Computed values

At the r²SCAN+rVV10 level, the reaction H(surface) + HF(g) → F(surface) + H2(g) on partially F-substituted Ge(111):H (one H per top Ge atom, 7.2 H nm⁻² exchanged for F) (1.25 nm² surface cell) (remark: this method missed its lab check on metals) shows a mean energy of reaction for building up this coverage from zero of -0.28 eV and a mean differential reaction energy over the coverage step from 4.8 per nm² to this coverage of -0.16 eV.
At the rev-vdW-DF2//r²SCAN+rVV10 level, the reaction H2O(g) → O(surface) + H2(g) on ZrN(100) surface carrying 28.6 adsorbed oxygen atoms per nm², with no adsorbates beforehand (0.84 nm² surface cell) (remark: not checked against measurements; a rebuilt layer, which a real surface needn't reach; the slab may be too thin) shows a mean energy of reaction for building up this coverage from zero of -0.75 eV.
According to HSE06//r²SCAN+rVV10, the reaction HBr(g) → Br(surface) + 1/2 H2(g) on InP(110) surface carrying 16.3 adsorbed bromine atoms per nm², with no adsorbates beforehand (1.47 nm² surface cell) (remark: r2SCAN+rVV10 missed its lab check on metals; a lower structure may exist; a rebuilt layer, which a real surface needn't reach) has a mean energy of reaction for building up this coverage from zero of -0.46 eV.
At the rev-vdW-DF2//r²SCAN+rVV10 level, the reaction 1/2 Cl2(g) → Cl(surface) on W(110), with half a layer of O in threefold hollows (2×1), after adsorbing 10.6 Cl per nm² (1.13 nm² cell) (remark: r2SCAN+rVV10 missed its lab check; a rebuilt layer, which a real surface needn't reach) shows a mean energy of reaction for building up this coverage from zero of -1.57 eV and a mean differential reaction energy over the coverage step from 7.1 per nm² to this coverage of -0.83 eV.
According to rev-vdW-DF2//r²SCAN+rVV10, the reaction 1/2 Cl2(g) → Cl(surface) on RuAl(110) surface carrying 12.0 adsorbed chlorine atoms per nm², with no adsorbates beforehand (1.00 nm² surface cell) (remark: r2SCAN+rVV10 missed its lab check; a rebuilt layer, which a real surface needn't reach; r2SCAN+rVV10's magnetism here may be an artefact) has a mean differential reaction energy over the coverage step from 8.0 per nm² to this coverage of -1.57 eV.
At the rev-vdW-DF2//r²SCAN+rVV10 level, the reaction O(g) → O(surface) on initially bare 4H-SiC(11-20) after adsorption of 29.8 O per nm² (1.07 nm² surface cell) (remark: r2SCAN+rVV10 missed its lab check on metals; a rebuilt layer, which a real surface needn't reach) shows a mean energy of reaction for building up this coverage from zero of -6.46 eV.
According to RPBE//r²SCAN+rVV10, the reaction HI(g) → I(surface) + 1/2 H2(g) on Nb(110) + 13.0 I/nm² (adsorbed on the bare surface) (0.92 nm² surface cell) (remark: r2SCAN+rVV10 missed its lab check; a rebuilt layer, which a real surface needn't reach) has a mean energy of reaction for building up this coverage from zero of -1.01 eV.
At the r²SCAN+rVV10 level, the reaction HF(g) → F(surface) + 1/2 H2(g) on Rh(100) + 0.9 F/nm² (adsorbed on the bare surface) (1.15 nm² surface cell) (remark: this method missed its lab check; its electronic state is in doubt) shows a mean energy of reaction for building up this coverage from zero of -0.32 eV.
According to r²SCAN+rVV10, the reaction H(g) → H(surface) on Ag(111) + 1.2 H/nm² (adsorbed on the bare surface) (0.86 nm² surface cell) (remark: this method missed its lab check) has a mean energy of reaction for building up this coverage from zero of -2.25 eV.